Simulation summary

Formula & System & Theory & Length of the shortest adsorbate-to-surface Ta-W bond [Å] & Length of the shortest adsorbate-to-surface C-W bond [Å] & Length of the shortest adsorbate-to-surface N-W bond [Å] & Length of the shortest adsorbate-to-surface H-W bond [Å] & Largest-magnitude change in Ta-N bond length on adsorption (signed) [Å] & Largest-magnitude change in C-N bond length on adsorption (signed) [Å] \\
\hline
Ta(NtBu)(NEt2)3 adsorbed on bare W(110) & 0.67 intact molecules per nm² & r²SCAN+rVV10 & 2.94 & 2.68 & 2.09 & 2.12 & 0.174 & 0.052 \\